At the LDA on r2SCAN+rVV10 geometries level, a polar o-phase (Pca21) HfO2 (001) film with 6 layers of metal ions and vacuum on both sides (polar axis c, with 1 × (O²⁻ added on the positive face and O²⁻ taken off on the negative face) per 26 Å² cell, faces named by its polarization as cut) (remark: not checked against measurements; the film left that phase as it relaxed, and what it became depends on the search) shows a surface excess energy per unit area relative to the parent crystal, averaged over both sides of 1.812 J m-2, a relative energy ΔE referenced to monoclinic P21/c bulk of 542.4 meV per cation and a vacuum-level shift on going from the negatively to the positively polarised face of 0.00 eV.
According to r2SCAN ΔSCF on r2SCAN+rVV10 geometries, an O atom (bonded to H and C, and to Ti of the surface) of intact adsorbed HCOOH on bare C54-TiSi2(001) (coverage 0.64 per nm²) (remark: not checked against measurements; the thin slab distorts; the surface is metastable, as it has a lower form) has an O 1s CLS with the bare substrate's work function added, vs. gaseous HCOOH (O site bonded to H and C) of -3.01 eV, an initial-state part of the O 1s shift (relative to O bonded to H and C in gaseous HCOOH, after adding the adsorbate-free surface's work function) of 0.19 eV and a final-state (screening) part of the O 1s shift (relative to O bonded to H and C in gaseous HCOOH, after adding the adsorbate-free surface's work function) of -3.20 eV.
According to RPBE at r2SCAN's lattice, the (C_Al + O_i) complex in α-aluminum(III) oxide (C1-symmetric defect with net charge -1) has a shortest O–C bond length at the defect of 1.170 Å.
According to ωB97M-V//ωB97X-D3(BJ), gaseous Ti(vinyl)Cl3 (name: trichloro(vinyl)titanium) has an E(cation, rearranged minimum) − E(cation, neutral geometry) of -1.82 eV and an energy of the optimised anion relative to the vertically formed anion of -0.50 eV.
At the r2SCAN+rVV10 level, polar orthorhombic (Pca21) HfO2 with Ce on 25% of the cation sites (no applied stress, Hf24Ce8O64 quasirandom supercell (one configuration), homogeneous reversal via polar-spacer layer interchange) (remark: this method missed its lab check; real films switch at far lower fields) shows a theoretical intrinsic coercivity from the steepest slope of the polarization-reversal path, forward of 8.8 MV/cm and an intrinsic coercive field from the maximum slope of the switching path, backward of 5.8 MV/cm.
At the PBEsol ΔSCF on r2SCAN+rVV10 geometries level, a Si atom (bonded to 3 H and N; Si-N 1.78 Å) of intact adsorbed trisilylamine on O(2×2)/Ru(0001) surface with hcp-site O at 1/4 ML coverage (θ = 0.99 nm⁻²) (remark: its lab check passed, but had no case like this; at best metastable, as a reacted form is lower) shows a Si 2p3/2 core-electron binding energy (CEBE) from E_F on a scale anchored to one measured line of 100.95 eV.
According to LAK + Landauer transport, the hcp Ru(0001) / B32 LiAl(110) junction (sequence from the lowest layer up, 14:3 near-coincidence of surface cells, strains within 2.2%, 4° rotation between one crystal's close-packed rows and the next's) (remark: the same calculation in r2SCAN missed its lab check on sharp joins of pure metals; an idealized interface; sensitive to the cell, as the crystal has few channels; a lower structure may exist) has a specific resistance of 20.6 fΩ m², a mean probability of electron backscattering into the lower Ru for incidence from that side of 97.7 %, a mean backscattering probability for electrons from the upper LiAl of 65.6 % and a G/A (Landauer) of 0.03959 ×10¹⁵ S/m².
At the r2SCAN+rVV10 level, the etch step *Ga + *AsH + HF(g) + HF(g) → *Ga-F + *AsH-H + HF(g) (HF splitting its H-F bond over Ga and AsH, with a second HF as the proton's relay) on GaAs(110), with one OH on each top Ga and one H on each top As (1.35 nm^2 surface supercell) (remark: not checked against measurements; a better way to the gas may need less; the surface is metastable, as it has a lower form) shows a max_(i<j) (E_j − E_i) along the reaction path, including desorption of 2.62 eV.
At the r2SCAN level, a Ga atom (bonded to 5 O; 3.81 Å from the defect) at interstitial H (charge -1; as a hydroxyl; nearest metals Ga at 2.3 Å, Ga at 2.4 Å, Ga at 2.5 Å, In at 2.5 Å and In at 2.8 Å) in amorphous In-Ga-Zn-O (In:Ga:Zn = 2:3:1) (remark: such values missed their lab check; a learned potential made the glass; it may ionize in a larger cell; metals trap two of the electrons, and in HSE06 such forms are almost never as stable as charge +1) shows a ⁷¹Ga NMR quadrupolar coupling parameter C_Q of 15.3 MHz and a quadrupolar asymmetry parameter η_Q of 0.24.
At the PBEsol on rescaled r2SCAN geometries level, a free-standing 1.42 nm thick (111) film of Ag in Fm-3m (6 atomic layers, 300 K, current along [1-21]) (remark: not checked against measurements) shows a ballistic conductance per unit width G/W of 15.6 G₀/nm, a specific ballistic conductance G_b/A of 0.862 ×10¹⁵ S/m², a (G_bal/A)/(G_bal/A)_bulk of 0.973 and a σ/σ_bulk (same constant τ) of 0.949.
At the ωB97X-D3(BJ) level, the transition state of the gas-phase reaction MoO2Br2 + SiF(OSiH3)3 → MoO(OSi(OSiH3)3)Br2F (singlet path; second reactant: a molecular model of a fluoride; surface modeled: silica) shows a magnitude of the imaginary vibrational frequency of 88 cm⁻¹ and a sum of Hirshfeld atomic charges Σq over the fragment from reactant 1 of 0.21 e.
At the r2SCAN-D4/SMD//B3LYP-D4 with 12 explicit outer waters level, the reaction [Ni(H2O)6]²⁺ + HS⁻ ⇌ [Ni(HS)(H2O)5]⁺ + H2O in aqueous solution (ligand, in any protonation state: sulfide) (remark: the same calculation in ωB97M-V/SMD missed its lab check; the method's mean absolute error on like measurements is 1.9 log units) shows a log10 of the complex formation constant at 25 °C of 5.0.
According to r2SCAN, an In atom (bonded to 5 O; to 6 O without the defect; 3.95 Å from the defect) at an O vacancy holding one H (charge +1; as H on metal; the missing O was bonded to 1 In and 2 Ga; nearest metals Zn at 2.0 Å, In at 2.3 Å, Ga at 2.7 Å, Ga at 3.1 Å and Ga at 3.4 Å) in amorphous In-Ga-Zn-O (In:Ga:Zn = 1:4:1) (remark: not checked against measurements; a learned potential made the glass; includes a lasting rearrangement of the glass; without the cell's charged background, about 0.2 eV higher per unit of positive charge; with the core hole its sign may differ) has an In 1s binding energy shift in the initial-state approximation, relative to the In mean in the pristine film of 0.01 eV and an initial-state chemical shift of the In 1s XPS binding energy from the same atom's defect-free value of 0.07 eV.
At the ωB97M-V//ωB97X-D3(BJ) level, an intermediate of the gas-phase ligand exchange RhCl3 + Al(CH3)3 → Rh(CH3)Cl2 + Al(CH3)2Cl (singlet, with both the old and the new bonds, off the path) (remark: not checked against measurements; a ground state's spin is unsure) shows a ΔH(298 K) relative to separated reactants of -188.2 kJ mol⁻¹.
According to rev-vdW-DF2 with HSE06 band edges, Ni_In in bixbyite diindium trioxide (Wyckoff site 8a, coordination number 6 with O ligands, mean distance 2.18 Å, each chemical potential equal to the energy per atom of the pure element) (remark: not checked against measurements) has an E_form (E_F at midgap) of 1.98 eV and a q minimizing the formation energy E_f(q) at E_F = E_g/2 above the VBM of 1 e.
At the optB88-vdW//rev-vdW-DF2 level, Al(CH3CH(CH2)CH3)I adsorbed on Al-terminated θ-CuAl2(001) (remark: the same calculation in rev-vdW-DF2 missed its lab check) shows a formation energy w.r.t. Al(s) + CH4(g) + HI(g) + H2(g) of 0.01 eV.